| crystal | space group | case | functional | remark | result |
|---|---|---|---|---|---|
| α-aluminum oxide | R-3c, rhombohedral | Ga(Al)–Ge(Al) complex, charge state -1 | r2SCAN | such values missed their lab check, which had only other elements | initial-state Al 2p binding-energy shift from the perfect crystal (mean over 2 atoms 2.9 Å from the defect's centre) -0.48 eV; initial-state Al 2p binding-energy shift from the perfect crystal (mean over 3 atoms 3.0 Å from the defect's centre) -0.47 eV |
| w-aluminum nitride | - | Sc(Al)–H(i) complex, charge state -1 | r2SCAN | such values missed their lab check, which had only other elements | initial-state Al 2p binding-energy shift from the perfect crystal (mean over 2 atoms 2.3 Å from the defect's centre) -0.65 eV; initial-state Al 2p binding-energy shift from the perfect crystal (mean over 2 atoms 2.7 Å from the defect's centre) -0.44 eV; initial-state Al 2p binding-energy shift from the perfect crystal (one atom 3.2 Å from the defect's centre) -0.54 eV; initial-state Al 2p binding-energy shift from the perfect crystal (one atom 3.5 Å from the defect's centre) -0.41 eV |
| B3 aluminum arsenide | - | C(As)–Si(Al) complex, charge state 0 | r2SCAN | such values missed their lab check, which had only other elements; one k-point can split like atoms by about 0.3 eV | initial-state Al 2p binding-energy shift from the perfect crystal (mean over 3 atoms 2.6 Å from the defect's centre) 0.12 eV; initial-state Al 2p binding-energy shift from the perfect crystal (mean over 3 atoms 5.1 Å from the defect's centre) 0.17 eV; initial-state Al 2p binding-energy shift from the perfect crystal (mean over 2 atoms 5.6 Å from the defect's centre) -0.12 eV |